With DFT (PBEsol), we obtain for a Ga atom occupying a B lattice site (Ga(B)) in Mg2B (P-3m1) (1 in 18) a density of states within about 0.4 eV of the Fermi level of 0.321 states/eV per atom. Calculations on a (110) slab of Tl2GeF6 (Fm-3m) (9.0 Å film) with WC yield an electron affinity of 3.00 eV.